Calculated properties

formula	space group	method	reflection dip wavelength λ$_{dip}$ [nm]	reflectance R(λ$_{dip}$) [%]
Mg$_8$Ag$_6$Al	R-3	r2SCAN	480	60
Ti$_6$BBi$_2$	P-62m	r2SCAN	520	42
Mg$_4$RuIrGe$_2$	P-6m2	r2SCAN	690	47
VMnRuZn	F-43m	r2SCAN	490	50
Sr$_2$MgGa$_3$	Fmmm	r2SCAN	460	46
ScCu$_2$Al$_2$	I4/mmm	r2SCAN	470	49
V7Au	Pm-3	r2SCAN	410	54
BaIn2As	P4mm	r2SCAN+rVV10	400	50
Sc$_2$Ni$_2$Rh$_4$P	I4/mmm	r2SCAN	420	47
TiPt$_2$Cu	I4/mmm	r2SCAN	700	53
CaPd$_2$B	P6$_2$22	r2SCAN	490	40
In$_2$SnSiP$_4$	Fmm2	r2SCAN	560	36